[r²SCAN+rVV10] free-standing (011) slab of polar orthorhombic (Pca21) HfO₂ with 8 cation layers, polar c axis, 2 O replaced with F (2 F per O) on each face of a 37 Å² surface cell (remark: not checked against measurements): bond length averaged over cation layer 7 counting inward from the face toward which the polarization points = 2.113 Å, bond length averaged over cation layer 8 counting inward from the face toward which the polarization points = 2.046 Å